Ge3STe2 [Cm], point defect V_Te⁰ (site 2 of 2), calculated in a cell of 24 atoms
functional: HSE06@PBE
calculated largest eigenvalue gap in the neighborhood of the Fermi level: 0.639 eV
calculated gap between the highest occupied and lowest unoccupied levels: 0.639 eV

rock-salt FRb(001) surface, thickness t = 5.7 Å
functional: HSE06
calculated energy band gap: 6.37 eV
measured: bulk FRb (Fm-3m): band gap = 10.0 eV (approximate value)